DFT results

Calculations on cubic Hf4Rh7Ge6 (No. 229) with r²SCAN yield an electrons per atom (filled shells, Hf 5d) of 2.9, a band centre from the Fermi level (filled shells, Hf 5d) of -3.44 eV, an electrons per atom (filled shells, Rh 4d) of 8.3, a band centre from the Fermi level (filled shells, Rh 4d) of -3.49 eV, an electrons per atom (filled shells, Ge 4s) of 1.3 and a band centre from the Fermi level (filled shells, Ge 4s) of -9.94 eV.

With r²SCAN, we obtain for monoclinic Pd8AgGa2 (No. 12) a formation energy of -0.33 eV per atom.